First-principles data

crystal	symmetry	case	functional	remark	result
monoclinic C8H18P2O4	C2/m, #12	-	r2SCAN+D3(BJ)	-	V/N 9.9 Å³/atom
cubic ScB12 (scandium boride)	Fm-3m, #225	-	PET-OMat-S (machine-learned potential)	without LO-TO splitting	highest optical phonon frequency at Γ 1090 1/cm
L21 NbCo2Al	-	-	HSE	-	calculated Eg 0.00 eV
rhombohedral LuBiC3N6	R3, #146	+2% (0001) biaxial strain, out-of-plane dimension fixed	HSE	-	calculated minimum vertical band gap 4.036 eV; strain energy Es 4.578 meV/atom; average in-plane stress (tensile positive) 2.075 GPa